Calculated properties

Compound  Symmetry  Case  Functional  Remark  Result  measured
cesium scandium aluminum telluride Cs2ScAlTe4  C2, #5  -  SOGGA11  doubtful: it relaxed to a cell whose proportions differ from the given one's by over 8%  mean atomic volume 57.6 A^3/atom  -
ZrTi2S3Se3  P3m1, #156  -  DFT-r2SCAN  doubtful: it includes the strain energy of another functional's geometry  formation energy per atom -1.44 eV/atom  -
LuTaN2O  Pmc21, #26  -  DFT-r2SCAN  -  mean atomic volume 12.4 A^3/atom  -
hcp Rh  -  -  DFT-PBEsol  -  D(E) averaged from about 0.2 eV below to about 0.2 eV above E_F 1.614 states/eV per atom; mean carrier speed at the Fermi energy 4.141 10⁵ m/s; modulus of rigidity (Hill average) 120.1 GPa; VRH-averaged elastic modulus E 317.2 GPa; C11 489.2 GPa; C12 185.1 GPa  Rh (fcc, Fm-3m): shear modulus = 147 GPa (298 K, annealed), Young's modulus = 379 GPa (293 K)
Mg-Ni-Ag compound Mg2NiAg  P4/mmm, #123  -  DFT-r2SCAN  -  ρ_ph(300 K) in the ab plane 4.952 μΩ cm; phonon-induced electrical resistivity in the c direction at 300 K 5.081 μΩ cm; electron-phonon mass enhancement parameter λ 0.198; conduction-electron mean free path at 300 K 19.44 nm  -
calcium iridium gallium silicide CaIrGaSi  R3m, #160  cell parameters taken from CaIrGaAl  DFT-r2SCAN  -  room-temperature resistivity 26.7 μΩ cm  -
Sr-Mg compound SrMg4  I4/m, #87  -  TM  -  D(E) averaged from about 0.2 eV below to about 0.2 eV above E_F 0.483 states/eV per atom  -
potassium thallium lead bromide KTlPb2Br6  R3, #146  -  DFT-HSE06  -  mean atomic volume 39.2 A^3/atom  -
niobium molybdenum telluride NbMoTe4  P-6m2, #187  -  rVV10  -  lowest q = 0 optical phonon frequency ν_opt (minus sign if imaginary) 22.09 cm^-1  -
Al3BN2P2  P-4m2, #115  -  MACE-MPA-0 (machine-learned potential)  -  bulk modulus B_0 126 GPa  -
hexagonal Ni3In  -  [1-100] axis strained by -2.4%, remaining dimensions unchanged  DFT (LDA)  -  total magnetic moment per atom 0.12 μB/atom  -
CuAl2BiSe2  I-4m2  -  DFT-r2SCAN  -  mean atomic volume 24.8 A^3/atom  -